Computed values

Task: estimate the r2SCAN+rVV10 result for Sr₅P₄ [Cmce].
Answer: gap slope with pressure -44.5 meV/GPa, calculated gap slope with log volume 2.10 eV, calculated least direct gap slope with log volume 1.22 eV and hydrostatic bulk modulus 47.3 GPa

Q: What does r2SCAN meta-GGA give for LiSrP₃O₉ [P1̄]?
A: The gap slope with pressure is 70.3 meV/GPa, the calculated gap slope with log volume is -3.08 eV, the calculated least direct gap slope with log volume is -3.36 eV and the hydrostatic bulk modulus is 43.7 GPa.

Task: estimate the r2SCAN+rVV10 result for K₄Ge(P₂S₆)₂ [C2/c].
Answer: gap slope with pressure -90.8 meV/GPa, calculated gap slope with log volume 1.41 eV, calculated least direct gap slope with log volume 1.45 eV and hydrostatic bulk modulus 15.5 GPa

When AlH3 (R-3c) is measured, the bulk modulus is 40 GPa.
Task: estimate the r2SCAN meta-GGA result for beta-AlH₃.
Answer: gap slope with pressure 106 meV/GPa, calculated gap slope with log volume -3.99 eV, calculated least direct gap slope with log volume 3.07 eV and hydrostatic bulk modulus 37.7 GPa

Task: estimate the r2SCAN+rVV10 result for Ga3AsTeSe2 [Cm].
Answer: gap slope with pressure 76.4 meV/GPa, calculated gap slope with log volume -3.35 eV, calculated least direct gap slope with log volume -3.35 eV and hydrostatic bulk modulus 43.8 GPa

Q: What does r2SCAN meta-GGA give for NiPd₃S₄ [P4₂/m]?
A: The gap slope with pressure is 10.1 meV/GPa, the calculated gap slope with log volume is -1.27 eV, the calculated least direct gap slope with log volume is -2.53 eV and the hydrostatic bulk modulus is 125 GPa.

Q: What does r2SCAN+U give for CaCoF₆ [R3̄]?
A: The gap slope with pressure is -47.8 meV/GPa, the calculated gap slope with log volume is 1.03 eV, the calculated least direct gap slope with log volume is 0.79 eV, the log moment slope with log volume is 0.08 and the hydrostatic bulk modulus is 21.7 GPa.

Q: What does r2SCAN+U give for SmCrTeO6 [P-31c] (remark: 4f levels left out; 4f moments left out)?
A: The gap slope with pressure is 19.6 meV/GPa, the calculated gap slope with log volume is -3.02 eV, the calculated least direct gap slope with log volume is -3.10 eV, the log moment slope with log volume is 0.13 and the hydrostatic bulk modulus is 154 GPa.